Computed values

PBEsol predicts that SrPbCuO3 [Imm2] has a cell parameter a of 3.512 Å, a b of 3.933 Å, a lattice parameter c of 12.64 Å, a ρ of 7.731 g/cm^3, a mean nearest-neighbour distance of 2.130 Å and a smallest interatomic separation of 1.920 Å.